{"formula": "IrNbTi2", "sg": "P4_2/mmc", "xc": "optB88-vdW", "density of states within about 0.2 eV of the Fermi level [states/eV per atom]": 1.121}
{"formula": "Pt3Mo", "sg": "Pmmn", "case": "(100)-plane biaxial strain: -0.8%", "xc": "DFT (r2SCAN)", "density of states within about 0.2 eV of the Fermi level [states/eV per atom]": 0.640, "energy relative to the unstrained cell [meV/atom]": 3.270, "mean in-plane stress, positive in tension [GPa]": -4.438}
{"formula": "W", "sg": "Pm-3n", "case": "(110)-plane biaxial strain: -2.4%", "xc": "DFT (PBEsol)", "density of states within about 0.2 eV of the Fermi level [states/eV per atom]": 0.328, "energy relative to the unstrained cell [meV/atom]": 31.32, "mean in-plane stress, positive in tension [GPa]": -13.41}
{"formula": "CuNi2Ru", "sg": "P-6m2", "case": "+1% biaxial strain in (11-20), no Poisson relaxation", "xc": "hybrid DFT (HSE06)", "density of states within about 0.2 eV of the Fermi level [states/eV per atom]": 0.636, "mean Fermi velocity [10⁵ m/s]": 5.199, "energy relative to the unstrained cell [meV/atom]": 3.319, "mean in-plane stress, positive in tension [GPa]": 4.415}
{"formula": "Pd3InSnBi", "sg": "R3", "case": "on the lattice of Au3InSnBi", "xc": "DFT (r2SCAN)", "density of states within about 0.2 eV of the Fermi level [states/eV per atom]": 0.399}
{"formula": "PdNiCaSi2", "sg": "I-4m2", "xc": "HSE12s", "density of states within about 0.2 eV of the Fermi level [states/eV per atom]": 0.451, "shear modulus (Hill average) [GPa]": 49.24, "Young's modulus (Hill average) [GPa]": 129.1, "elastic constant C11 [GPa]": 174.6, "elastic constant C12 [GPa]": 62.49, "elastic constant C13 [GPa]": 92.75}
{"formula": "CoTaGe", "sg": "P4/nmm", "case": "uniaxially strained by +0.75% along [001]", "xc": "DFT-LDA", "density of states within about 0.2 eV of the Fermi level [states/eV per atom]": 0.449}
{"formula": "Au4AgBa2Sb3", "sg": "P-4m2", "xc": "MN15-L", "density of states within about 0.2 eV of the Fermi level [states/eV per atom]": 0.278}
{"formula": "Ni4PdCo", "sg": "P3m1", "case": "uniaxially strained by +2.4% along [11-20], zero transverse strain", "xc": "r2SCAN+rVV10", "density of states within about 0.2 eV of the Fermi level [states/eV per atom]": 1.165, "spin polarisation near the Fermi level [%]": -73.13, "largest spin moment on one atom [μB]": 2.042}
{"formula": "Pd2LaSbAs", "sg": "Cmcm", "xc": "DFT (PBEsol)", "density of states within about 0.2 eV of the Fermi level [states/eV per atom]": 0.328}
{"formula": "Ga2ZnSc3", "sg": "P4/mmm", "xc": "DFT (PBEsol)", "density of states within about 0.2 eV of the Fermi level [states/eV per atom]": 0.570, "shear modulus (Hill average) [GPa]": 46.35, "Young's modulus (Hill average) [GPa]": 117.7, "elastic constant C11 [GPa]": 114.3, "elastic constant C12 [GPa]": 67.68, "elastic constant C13 [GPa]": 73.36}
{"formula": "η-Sn4Au", "sg": "Ccce", "case": "uniaxially strained by -0.8% along [001]", "xc": "hybrid DFT (HSE06)", "density of states within about 0.2 eV of the Fermi level [states/eV per atom]": 0.380, "energy relative to the unstrained cell [meV/atom]": 0.485, "uniaxial stress, positive in tension [GPa]": -0.588}
{"formula": "SnPt2", "sg": "I4/mmm", "xc": "DFT (PBEsol)", "density of states within about 0.2 eV of the Fermi level [states/eV per atom]": 0.352, "mean Fermi velocity [10⁵ m/s]": 10.46, "Drude plasma energy (mean over directions) [eV]": 7.514, "Drude plasma energy (in the basal plane) [eV]": 6.973, "Drude plasma energy (along c) [eV]": 8.495, "resistivity times mean free path, ρλ (mean over directions) [10⁻¹⁶ Ω m²]": 9.504}
{"formula": "CuIrHf", "sg": "Cmcm", "case": "+1.6% biaxial strain in (010), no Poisson relaxation", "xc": "HSE12+SOC", "density of states within about 0.2 eV of the Fermi level [states/eV per atom]": 0.373, "energy relative to the unstrained cell [meV/atom]": 10.62, "mean in-plane stress, positive in tension [GPa]": 6.365}
{"formula": "TaLuC2", "sg": "R-3m", "xc": "LDA (VWN)", "density of states within about 0.2 eV of the Fermi level [states/eV per atom]": 0.164, "mean Fermi velocity [10⁵ m/s]": 5.368}
{"formula": "Al2AgSc3", "sg": "P4/mmm", "xc": "DFT (PBEsol)", "remark": "doubtful", "density of states within about 0.2 eV of the Fermi level [states/eV per atom]": 0.659}
{"formula": "Co7In", "sg": "Fm-3m", "xc": "LDA (VWN)", "density of states within about 0.2 eV of the Fermi level [states/eV per atom]": 1.652, "spin polarisation near the Fermi level [%]": -75.19, "largest spin moment on one atom [μB]": 1.686}
{"formula": "Ag3Cd", "sg": "Pm-3m", "case": "on the lattice of Ag3In", "xc": "DFT (PBEsol)", "density of states within about 0.2 eV of the Fermi level [states/eV per atom]": 0.270, "mean Fermi velocity [10⁵ m/s]": 12.71}
{"formula": "PdYP", "sg": "P6_3/mmc", "case": "+3% biaxial strain in (0001), no Poisson relaxation", "xc": "OFR2", "remark": "doubtful: the average over energy may be far from the value at the Fermi level itself, and can even change the other way", "density of states within about 0.2 eV of the Fermi level [states/eV per atom]": 0.330}
{"formula": "PtGe2", "sg": "Fm-3m", "xc": "WC", "density of states within about 0.2 eV of the Fermi level [states/eV per atom]": 0.455, "mean Fermi velocity [10⁵ m/s]": 7.286}
{"formula": "ZnCuMg", "sg": "I4mm", "xc": "rSCAN", "density of states within about 0.2 eV of the Fermi level [states/eV per atom]": 0.234, "mean Fermi velocity [10⁵ m/s]": 11.87}
{"formula": "LaRh2PtB", "sg": "P4/mmm", "xc": "r2SCAN-L", "density of states within about 0.2 eV of the Fermi level [states/eV per atom]": 0.199}
{"formula": "Pd2Pt", "sg": "I4/mmm", "xc": "DFT (PBEsol)", "density of states within about 0.2 eV of the Fermi level [states/eV per atom]": 2.044, "mean Fermi velocity [10⁵ m/s]": 2.943, "shear modulus (Hill average) [GPa]": 61.64, "Young's modulus (Hill average) [GPa]": 169.9, "elastic constant C11 [GPa]": 339.4, "elastic constant C12 [GPa]": 156.8}
{"formula": "MnAl", "sg": "P4/mmm", "case": "at 15 GPa", "xc": "BEEF-vdW", "remark": "doubtful: the cells may differ in a second way, such as a distortion that only some of them made, so their differences needn't come from the stated change", "density of states within about 0.2 eV of the Fermi level [states/eV per atom]": 1.029, "mean Fermi velocity [10⁵ m/s]": 2.701}